[r²SCAN] Ge1 O24 Si5 Zn12 [P1, no. 1]: crystallographic density Dx = 4.353 g/cm3, mean nearest-neighbour (NN) spacing = 1.735 Å, unit cell dimension a = 8.656 Å, lattice constant b = 8.656 Å, unit cell dimension c = 8.656 Å, mean bond length at the Si site for 4-fold coordination = 1.635 Å
[r²SCAN] V4CoRu3 [Im-3m]: crystallographic density Dx = 8.950 g/cm3, mean nearest-neighbour (NN) spacing = 2.574 Å, unit cell dimension a = 5.944 Å, mean bond length at the Ru site for 8-fold coordination = 2.574 Å, mean bond length at the Co site for 8-fold coordination = 2.574 Å
[r²SCAN] Ag3 Ca1 Y5 [Amm2, no. 38]: crystallographic density Dx = 5.366 g/cm3, mean nearest-neighbour (NN) spacing = 2.938 Å, unit cell dimension a = 5.008 Å, lattice constant b = 13.15 Å, unit cell dimension c = 7.598 Å, mean bond length at the Ca site for 4-fold coordination = 3.043 Å
[HSE06] Zn4SiGeSe8 [I-4]: crystallographic density Dx = 4.951 g/cm3, mean nearest-neighbour (NN) spacing = 2.363 Å, unit cell dimension a = 8.825 Å, unit cell dimension c = 8.560 Å, mean bond length at the Si site for 4-fold coordination = 2.289 Å, mean bond length at the Ge site for 4-fold coordination = 2.365 Å
[r²SCAN] As2 Ba3 Hf3 P4 [P-1, no. 2]: crystallographic density Dx = 6.694 g/cm3, mean nearest-neighbour (NN) spacing = 2.806 Å, unit cell dimension a = 6.932 Å, lattice constant b = 6.936 Å, unit cell dimension c = 7.631 Å, mean bond length at the As site for 3-fold coordination = 2.770 Å
[r²SCAN] Co4 Ge3 Mn4 Si1 [Pm, no. 6]: crystallographic density Dx = 7.615 g/cm3, mean nearest-neighbour (NN) spacing = 2.377 Å, unit cell dimension a = 5.882 Å, lattice constant b = 3.788 Å, unit cell dimension c = 6.865 Å, conventional unit-cell parameter β = 90.22 degrees
[r²SCAN] Ge1 S1 Sc6 Te4 [C2/m, no. 12]: crystallographic density Dx = 5.194 g/cm3, mean nearest-neighbour (NN) spacing = 2.724 Å, unit cell dimension a = 6.974 Å, lattice constant b = 12.38 Å, unit cell dimension c = 6.975 Å, conventional unit-cell parameter β = 110.1 degrees
[r²SCAN] Ir1 Ni2 Pt1 Sc2 [C2/m, no. 12]: crystallographic density Dx = 10.89 g/cm3, mean nearest-neighbour (NN) spacing = 2.601 Å, unit cell dimension a = 8.802 Å, lattice constant b = 4.833 Å, unit cell dimension c = 5.327 Å, conventional unit-cell parameter β = 126.8 degrees
[r²SCAN] Co3Ru3Ge2Si [P-62m]: crystallographic density Dx = 9.346 g/cm3, mean nearest-neighbour (NN) spacing = 2.463 Å, unit cell dimension a = 6.772 Å, unit cell dimension c = 2.923 Å, mean bond length at the Ru site for 12-fold coordination = 2.663 Å, mean bond length at the Co site for 12-fold coordination = 2.683 Å
[HSE06] Hg1 Pb1 S1 Se1 [Pm, no. 6]: crystallographic density Dx = 7.557 g/cm3, mean nearest-neighbour (NN) spacing = 2.655 Å, mean bond length at the S site for 3-fold coordination = 2.660 Å, mean bond length at the Se site for 3-fold coordination = 2.757 Å
[HSE06] As2 Au2 Cs2 K1 Na1 [Pm, no. 6]: crystallographic density Dx = 5.276 g/cm3, mean nearest-neighbour (NN) spacing = 2.946 Å, unit cell dimension a = 6.177 Å, lattice constant b = 6.567 Å, unit cell dimension c = 6.949 Å, conventional unit-cell parameter β = 103.3 degrees
[r²SCAN] Mn1 Pd1 Pt3 Zn3 [Pmmm, no. 47]: crystallographic density Dx = 13.69 g/cm3, mean nearest-neighbour (NN) spacing = 2.661 Å, unit cell dimension a = 3.470 Å, lattice constant b = 4.068 Å, unit cell dimension c = 8.104 Å, mean bond length at the Pd site for 12-fold coordination = 2.732 Å